Computed values

cubic ordered Si0.5Sn0.375Ge0.125 [Pm-3m] by PET-OMAD-S (machine-learned potential) => formation enthalpy 0.29 eV atom⁻¹
Ge [Ia-3], Al substituting for Ge, 1 in 32 by r²SCAN => ΔE_sub 0.01 eV
(11-20) rhombohedral CoNiSi4 surface [R-3m], d_slab = 7.5 Å by rev-vdW-DF2 => work function 5.08 eV
tetragonal ordered Sn0.5Ge0.5O [P4/nmm], neutral Ge on the Sn site (Ge_Sn), supercell size: 32 atoms by PBEsol0 => theoretical largest Eg near the Fermi energy 2.263 eV, theoretical energy of the lowest unoccupied state relative to the highest occupied state 2.263 eV